crystal; symmetry; method; result
Nb2RhPd; P4/mmm; r2SCAN; "Fermi-level DOS projected onto Nb 4d orbitals (per eV per Nb atom) 1.12; Fermi-level DOS projected onto Rh 4d orbitals (per eV per Rh atom) 0.49; Fermi-level DOS projected onto Pd 4d orbitals (per eV per Pd atom) 0.26"
Ti2Ge; P-62m; r2SCAN; "Fermi-level DOS projected onto Ti 3d orbitals (per eV per Ti atom) 0.74; Fermi-level DOS projected onto Ge 4s orbitals (per eV per Ge atom) 0.007; Fermi-level DOS projected onto Ge 4p orbitals (per eV per Ge atom) 0.071"
Zr8CoNi2; I4/mmm; r2SCAN; "Fermi-level DOS projected onto Zr 4d orbitals (per eV per Zr atom) 0.82; Fermi-level DOS projected onto Co 3d orbitals (per eV per Co atom) 0.44; Fermi-level DOS projected onto Ni 3d orbitals (per eV per Ni atom) 0.61"
Ti5MnRh4; P4/mmm; r2SCAN; "Fermi-level DOS projected onto Ti 3d orbitals (per eV per Ti atom) 0.60; Fermi-level DOS projected onto Mn 3d orbitals (per eV per Mn atom) 0.13; Fermi-level DOS projected onto Rh 4d orbitals (per eV per Rh atom) 0.30"